[DFT-HSE06] FeRh4Si2 (#166), (10-11)-oriented surface, 6.9 Å thin film (remark: doubtful: it includes the strain energy of another functional's geometry): surface energy per unit area = 2.11 J/m²
[DFT-HSE06] Sr2Pd3 (#15), point defect Ba_Sr, 1/12 substitution: energy of substitution = 0.07 eV
[DFT-r2SCAN] Au8In3 (#12): unit-cell parameter a = 9.605 Å, lattice constant b = 4.179 Å, cell parameter along the c axis = 10.44 Å
[DFT-r2SCAN] InBi (#186), (11-20)-oriented surface, 4.7 Å thin film: EA = 3.38 eV
[DFT-PBEsol] CoSn4 (#125): atomic volume = 21.6 Å^3/atom
[DFT-PBEsol] InSn3 (#194): near-Fermi-level density of states (DOS, window half-width ≈ 0.2 eV) = 0.521 states/eV per atom
[BEEF-vdW] Ca2NH (#166), (11-20)-oriented surface, 7.1 Å thin film: EA = 2.16 eV
[DFT-HSE06] TaFe (#221), (110)-oriented surface, 4.3 Å thin film: net magnetic moment μ = 0.49 Bohr magnetons per atom